Computed values

## Cu2MnGaSe4 in #82, +0.8% biaxial strain in the (001) plane
DFT (PBEsol) results
net spin moment: 0.50 μB/atom

## Sr2CP2Cl2 in #12, -3% biaxial strain in the (001) plane, other dimensions held
PET-OMat-S+D3(BJ) (machine-learned potential) results
remark: without LO-TO splitting
highest-frequency Γ mode without LO–TO splitting: 1315 cm^-1

## CsMo2O6 in #227
DFT (PBE) results
mean atomic volume: 15.6 A^3/atom

## Li4Fe3CoO8 in #12
PBE+U results
net spin moment: 0.94 μB/atom